DFT results

Si(110)-H surface, reaction Ge2H6(g) + H* → GeH3* + GeH4(g) (exchange with a surface group; the molecule's Ge atom gives one of its own H atoms to the leaving group, and takes the surface's) at a surface Si atom, 1.25 nm² surface cell
functional: transition-state theory on ωB97M-V//r²SCAN+rVV10 with a CCSD(T) cluster correction
remark: not checked against measurements; a lower path may exist
common logarithm of the rate constant in s⁻¹ for the adsorbed reactant to cross the barrier at 800 °C: 5.7